PET-OMAD-S (machine-learned potential) gives Pd4Au (Immm) (+1.5% biaxial strain in the (010) plane) a lowest optical phonon at the zone centre (negative if imaginary) of 70.81 cm⁻¹.
r2SCAN predicts that BeMgN₃P (Cm, #8) has a mean distance from Mg to its 4 nearest neighbours of 2.003 Å and a mean distance from Be to its 4 nearest neighbours of 1.872 Å.
In the lab, Lu2S3 (corundum, R-3c) shows a density of 6.25 g/cm³ (X-ray density, X-ray diffraction). r2SCAN gives Lu2S3 (R-3) a lattice constant a of 6.697 Å, a lattice constant c of 18.94 Å, a density of 6.041 g/cm³ and a mean distance to the nearest neighbour of 2.643 Å.
evGW@r2SCAN gives calcium dioxide (C2/c, #15) (under biaxial strain of -4.5% in the (001) plane) a calculated smallest direct gap of 7.353 eV.